Computed values

crystal  space group  case  method  result
MgTaOsIr  #216  -  DFT-r2SCAN  magnetic moment 0.00 μB/atom
MgSb2S4  #62  Sn-on-Sb substitution (Sn(Sb))  the study of a defect (r2SCAN+rVV10, against HSE06's band edges)  impurity formation energy for a Fermi level at the center of the band gap 0.46 eV
LaInSe2  #166  -  G0W0 with spin-orbit coupling  calculated band gap Eg 1.91 eV
SrCuF4  Pnma  -  r2SCAN+rVV10  magnetic moment 0.00 μB/atom
Ni4Zn6Si2H  #227  -  DFT-r2SCAN  average volume per atom 11.8 Å^3/atom
AcI3  #11  -  r2SCAN+rVV10  modulus of rigidity (G) 8 GPa; Young's modulus E 18 GPa
As2Te2S  #166  -  rev-vdW-DF2  vacuum level difference across the freestanding monolayer 0.00 eV
Ti2Ru3Ga2(001) surface  #139  slab: large  RPBE  RPBE ΔE_ads(*H) -0.11 eV; ΔE_CO* (RPBE) -0.17 eV; RPBE adsorption energy difference ΔE_H − ΔE_CO 0.06 eV
LaY(BO3)2(10-14) surface  #148  -  DFT-r2SCAN  ionization energy 6.08 eV
GaVO4(100) surface  #82  -  the study of adsorption in HSE06+D4 (starting from r2SCAN's structures)  E_ads(H) from HSE06+D4 -0.37 eV
Li2BiAsS4  P21  -  r2SCAN+D4  ρ 4.11 g/cm^3; formation energy with respect to competing phases 40 meV/atom
NiPd6Bi4Te4(0001) surface  #156  -  DFT-r2SCAN  E_surf 0.16 J m-2
ordered Ba0.5Ca0.5Sn  #11  -  DFT-r2SCAN  magnetic moment 0.00 μB/atom
SrCa2GeS4  #6  -  DFT-r2SCAN  ρ 3.15 g/cm^3; formation energy with respect to competing phases 44 meV/atom; cohesive energy 4.61 eV/atom
Sr12Be17O29  #216  -  DFT-r2SCAN  magnetic moment 0.00 μB/atom
CuGaSiTe4  I-4  -  DFT-r2SCAN  electronic dielectric permittivity εel (r2SCAN meta-GGA) 10.19